Simulation summary

Ru2PtNi [P4/mmm]; DFT-PBEsol; formation energy: 0.13 eV/atom
monoclinic Cu2BiSbS4 [P21/m]; AM05 (remark: doubtful: it includes the strain energy of another functional's geometry); formation energy: -0.24 eV/atom
cubic LiF [Pm-3m]; DFT (LDA); formation energy: -2.86 eV/atom; vs lab value: LiF (Fm-3m): formation enthalpy = -3.192 eV/atom (298 K)
hexagonal NbMo3Se8 [P-6m2]; DFT (LDA) (remark: doubtful: it includes the strain energy of another functional's geometry); formation energy: -0.75 eV/atom
orthorhombic Ag3Cu3In2 [Pmm2]; RPBE (remark: doubtful: it includes the strain energy of another functional's geometry); formation energy: 0.14 eV/atom
cubic TiPdZn2 [Fm-3m]; DFT-PBEsol; formation energy: -0.41 eV/atom
orthorhombic GaScInN3 [Imm2]; DFT-PBE; formation energy: -0.50 eV/atom
rhombohedral Ta5NbN6 [R3]; DFT (r2SCAN) (remark: doubtful: it includes the strain energy of another functional's geometry); formation energy: -0.93 eV/atom